Calculated properties

Calculations on neutral In on the Rh site in RhCu2In (I-4m2) (32-atom cell) with HSE06 yield a density of electronic states g(E) within roughly 0.4 eV on either side of the Fermi level of 0.283 states/eV per atom.